According to r2SCAN+rVV10, 1T-VSeS (space group P3m1) has a V/N of 19.1 A^3/atom. According to r2SCAN meta-GGA, K3SbS2F4 (space group P1) has a V/N of 22.1 A^3/atom.